First-principles data

| Compound | Symmetry | System | expt. | Method | Remark | Computed band gap [eV] |
|---|---|---|---|---|---|---|
| CdZnTe2 (cadmium zinc telluride) | R3m, No. 160 | -3% biaxial strain parallel to (0001) | - | GW (G0W0@PBE) | - | 1.62 |
| Tl2GeI4 | I4/mmm, No. 139 | keeping the Cs2GeI4 lattice | - | evGW0@r2SCAN | - | 1.52 |
| NaRuO3 (sodium ruthenium oxide) | R-3m, No. 166 | - | - | r2SCAN-L | - | 0.00 |
| BeAg2GeSe4 | C2 | - | - | HSE06 hybrid DFT | - | 1.71 |
| I2Br | C2, No. 5 | under uniaxial strain of -0.5% in the [100] direction | - | GW (G0W0@HSE06) | doubtful: the step to a band edge, which was taken from another method's bands, may not hold here | 2.89 |
| Be2CdZn2Se5 (beryllium cadmium zinc selenide) | I-4m2, No. 119 | - | - | HSE06 hybrid DFT | - | 2.59 |
| zirconium monosulfide (ZrS) | P-62m, No. 189 | - | ZrS (NaCl type, Fm-3m): band gap 0 eV (a metal, no gap) | HSE06 hybrid DFT | - | 0.00 |
| Hg2Cu4SiGeS4Se4 | P1, No. 1 | -1.6% biaxial strain parallel to (010) | - | HSE06 hybrid DFT | - | 1.13 |
| CaNaAuGeS4 | C2 | -3% biaxial strain in the (010) plane | - | HSE06 hybrid DFT | - | 2.67 |
| C6H11AuCl2S3 | P212121, No. 19 | +2% strain along the [001] axis, no transverse cell relaxation | - | HSE06+D3 | - | 4.66 |
| C2H6Hg | P21/c | - | - | MS0 | - | 4.61 |
| BaAu2Ge (barium gold germanide) | P63/mmc, No. 194 | keeping the BaNi2Ge lattice | - | DFT-LDA | - | 0.00 |